r2SCAN+rVV10 gives monoclinic Hf₃Zr₂S₂Se₈ in #8 a formation energy of -1.62 eV atom⁻¹.
DFT-HSE06 predicts that PtAg8 in I4/mmm (remark: doubtful: it includes the strain energy of another functional's geometry) has a formation energy of -0.02 eV atom⁻¹.
DFT-PBEsol gives monoclinic tantalum niobium platinum silicide Ta₃NbPt₄Si₄ in #6 a formation energy of -0.80 eV atom⁻¹.
DFT-r2SCAN gives monoclinic BaIrPtS₄O₂ in #5 a formation energy of -0.84 eV atom⁻¹.
r2SCAN+D3(BJ) gives trigonal cesium rubidium sodium arsenide CsRb₃Na₂As₂ in #156 (remark: doubtful: it includes the strain energy of another functional's geometry) a formation energy of -0.48 eV atom⁻¹.
r2SCAN+D3(BJ) predicts that a sheet of SbNbSe4 in C2/m (1 layer) has a formation energy of -0.50 eV atom⁻¹.
MS-PBEl predicts that trigonal Ti₈Ga₄CN₃ in #164 (remark: doubtful: it includes the strain energy of another functional's geometry) has a formation energy of -1.10 eV atom⁻¹.
SevenNet-l3i5 (machine-learned potential) predicts that Zn3CuO4 in Pm-3m has a formation energy of -1.07 eV atom⁻¹.
DFT-HSE06 gives trigonal potassium lead iridium hydride KPbIrH₆ in #156 a formation energy of -0.20 eV atom⁻¹.
rev-vdW-DF2 gives Y5Ir4In in P4/mmm (remark: doubtful: it includes the strain energy of another functional's geometry) a formation energy of -0.75 eV atom⁻¹.
r2SCAN+SOC gives hexagonal intermetallic YAuIn in #189 (remark: doubtful: it includes the strain energy of another functional's geometry) a formation energy of -0.91 eV atom⁻¹.
HSE06+D3(BJ) predicts that trigonal hafnium zirconium sulfide HfZr₂S₆ in #162 (remark: doubtful: it includes the strain energy of another functional's geometry) has a formation energy of -1.84 eV atom⁻¹.
SG4 predicts that tetragonal Y₄BiP₃S₄ in #121 has a formation energy of -1.52 eV atom⁻¹.
DFT-r2SCAN predicts that tetragonal intermetallic TiTaNbRu₃ in #99 has a formation energy of -0.50 eV atom⁻¹.
DFT-PBEsol gives Ti6VMoC6N2 in Pm a formation energy of -1.05 eV atom⁻¹.
DFT (LDA) predicts that cubic Al₄AsP₃ in #221 has a formation energy of -0.34 eV atom⁻¹.
PBEsol+D3(BJ) gives InGa7P5As3 in Cm (remark: doubtful: it includes the strain energy of another functional's geometry) a formation energy of -0.29 eV atom⁻¹.
DFT-HSE06 gives orthorhombic cobalt magnesium aluminum silicide Co₆Mg₃AlSi₂ in #71 a formation energy of -0.11 eV atom⁻¹.
DFT-PBEsol predicts that rhombohedral sodium palladium chloride Na₂PdCl₆ in #148 (remark: doubtful: it includes the strain energy of another functional's geometry) has a formation energy of -1.10 eV atom⁻¹.
vdW-DF3-opt2 gives tetragonal gallium aluminum nitride GaAl₄N₅ in #87 (remark: doubtful: it includes the strain energy of another functional's geometry) a formation energy of -1.18 eV atom⁻¹.
DFT-HSE06 predicts that CsRb2MgBr5 in Immm has a formation energy of -1.87 eV atom⁻¹.
DFT-r2SCAN predicts that tetragonal AgLiCdSiSe₄ in #82 has a formation energy of -0.71 eV atom⁻¹.
DFT-HSE06 predicts that tetragonal intermetallic Zr₄IrGa in #97 (remark: doubtful: it includes the strain energy of another functional's geometry) has a formation energy of -0.59 eV atom⁻¹.
DFT-HSE06 predicts that tetragonal intermetallic Mg₄NiCu in #124 (remark: doubtful: it includes the strain energy of another functional's geometry) has a formation energy of -0.14 eV atom⁻¹.